| Crystal | Space group | System | Method | Result |
|---|---|---|---|---|
| Cd3Zn2Se2Te3 | Imm2, no. 44 | - | r²SCANh | calculated minimum direct energy gap 1.579 eV |
| ordered PbS0.625Se0.375 | C2/m, no. 12 | C2/m ordering, 38% unlike pairs | r2SCAN meta-GGA | calculated minimum direct energy gap 0.672 eV |
| barium aluminum sulfide BaAl4S7 | C2/c, no. 15 | - | HSE06 hybrid DFT | calculated minimum direct energy gap 3.895 eV |
| CrF6 (chromium(VI) fluoride) | R-3, no. 148 | (11-20)-plane biaxial strain: -0.75% | rev-vdW-DF2 | calculated minimum direct energy gap 1.798 eV |
| rubidium gold hydride Rb4AuH3 | Fmmm, no. 69 | fixed Cs4AuH3 cell | HSE06 hybrid DFT | calculated minimum direct energy gap 2.927 eV |
| Sr2CaNAs | P4/mmm, no. 123 | - | MS2 | calculated minimum direct energy gap 0.393 eV |
| cadmium mercury magnesium selenide CdHg3MgSe5 | Imm2, no. 44 | P = 4.5 GPa | B3LYP | calculated minimum direct energy gap 1.131 eV; optical transition energy (median) 5.527 eV |
| SrNiSeO6 | P312, no. 149 | fixed SrNiTeO6 cell | GW (G0W0 from PBE) | calculated minimum direct energy gap 2.141 eV |
| LiAg2VS3Se | Cm, no. 8 | - | HSE06 hybrid DFT | calculated minimum direct energy gap 1.709 eV; orientationally averaged effective hole mass (harmonic average) 0.711 m_e |
| Ga5As2Sb3 | I-4m2 | +1.6% uniaxial strain along [110] | r²SCANh | calculated minimum direct energy gap 0.712 eV |
| Bi2Se3S | Cm | - | HSE06+D3 | calculated minimum direct energy gap 1.502 eV |
| GeBiSbTe4 | - | atomically thin sheet, biaxial in-plane strain ε = +3.6% | HSE06 hybrid DFT | calculated minimum direct energy gap 0.577 eV; strain-induced change in total energy 17.70 meV/atom; average in-plane stress (tensile positive) 3.296 N/m |